crystal; case; method; remark; result
CH3NCCH2 adsorbed on Ru/Si-terminated CsCl-type RuSi(110); -; rev-vdW-DF2; -; "ΔZPE of adsorption 0.09 eV; net adsorbate charge (Bader partitioning of the electron density) -1.44 e; work function shift on adsorption at 1 adsorbate per 0.97 nm² -0.70 eV; top harmonic vibrational frequency of the adsorbed species 3112 cm-1"
CH3 adsorbed on Co/Si-terminated CoSi2(110); -; rev-vdW-DF2; -; "ΔZPE of adsorption 0.16 eV; net adsorbate charge (Bader partitioning of the electron density) -0.62 e; work function shift on adsorption at 1 adsorbate per 1.21 nm² -0.16 eV; top harmonic vibrational frequency of the adsorbed species 3006 cm-1"
Al(Me-amd)I2 adsorbed on Al-terminated θ-CuAl2(001); Me-amd: N,N'-dimethylacetamidinate; rev-vdW-DF2; -; "ΔZPE of adsorption 0.01 eV; net adsorbate charge (Bader partitioning of the electron density) -1.83 e; work function shift on adsorption at 1 adsorbate per 1.46 nm² -0.23 eV; top harmonic vibrational frequency of the adsorbed species 3011 cm-1"
Ir(hfac)(CO)2 adsorbed on Ir(111); hfac: hexafluoroacetylacetonate; rev-vdW-DF2; -; "ΔZPE of adsorption -0.08 eV; net adsorbate charge (Bader partitioning of the electron density) -0.62 e; work function shift on adsorption at 1 adsorbate per 1.61 nm² 0.28 eV; top harmonic vibrational frequency of the adsorbed species 3047 cm-1"
MoO₃/Mo(110) adsorption system; -; rev-vdW-DF2; some starts fell apart, so it may be short-lived; "ΔZPE of adsorption 0 eV; net adsorbate charge (Bader partitioning of the electron density) -2.12 e; work function shift on adsorption at 1 adsorbate per 1.12 nm² -0.16 eV; top harmonic vibrational frequency of the adsorbed species 704 cm-1"
BH₂Cl/Ru(0001) adsorption system; -; rev-vdW-DF2; -; "ΔZPE of adsorption 0 eV; net adsorbate charge (Bader partitioning of the electron density) -0.34 e; work function shift on adsorption at 1 adsorbate per 1.02 nm² -0.23 eV; top harmonic vibrational frequency of the adsorbed species 1716 cm-1"
Ni(EtCp)2 adsorbed on Al/Ni-terminated NiAl(110); -; rev-vdW-DF2; -; "ΔZPE of adsorption 0.02 eV; net adsorbate charge (Bader partitioning of the electron density) 0.19 e; work function shift on adsorption at 1 adsorbate per 1.64 nm² -1.10 eV; top harmonic vibrational frequency of the adsorbed species 3154 cm-1"
SiCl₄/Cu(111) adsorption system; -; rev-vdW-DF2; -; "ΔZPE of adsorption 0.02 eV; net adsorbate charge (Bader partitioning of the electron density) -0.04 e; work function shift on adsorption at 1 adsorbate per 0.9 nm² -0.34 eV; top harmonic vibrational frequency of the adsorbed species 594 cm-1"
MoF₄ on Si-terminated h-MoSi₂(10-11); -; rev-vdW-DF2; the surface itself rearranges; "ΔZPE of adsorption 0.06 eV; net adsorbate charge (Bader partitioning of the electron density) -1.82 e; work function shift on adsorption at 1 adsorbate per 1.07 nm² 0.20 eV; top harmonic vibrational frequency of the adsorbed species 615 cm-1"
atomic Br adsorbed on Si-terminated Mo5Si3(110); -; rev-vdW-DF2; -; "ΔZPE of adsorption 0.02 eV; net adsorbate charge (Bader partitioning of the electron density) -0.46 e; work function shift on adsorption at 1 adsorbate per 1.01 nm² 0.01 eV; top harmonic vibrational frequency of the adsorbed species 170 cm-1"
SiH₃F adsorbate on the silicon-terminated (111) face of TiSi₂ in the C54 structure; -; rev-vdW-DF2; some starts fell apart, so it may be short-lived; "ΔZPE of adsorption -0.01 eV; net adsorbate charge (Bader partitioning of the electron density) -0.31 e; work function shift on adsorption at 1 adsorbate per 1.36 nm² 0.22 eV; top harmonic vibrational frequency of the adsorbed species 2132 cm-1"
adsorbed cyclic CH₂CH₂CH₂CH₂CHCH on the TiN(100) surface exposing both N and Ti; -; rev-vdW-DF2; -; "ΔZPE of adsorption 0.01 eV; net adsorbate charge (Bader partitioning of the electron density) -0.06 e; work function shift on adsorption at 1 adsorbate per 1.07 nm² -0.34 eV; top harmonic vibrational frequency of the adsorbed species 3058 cm-1"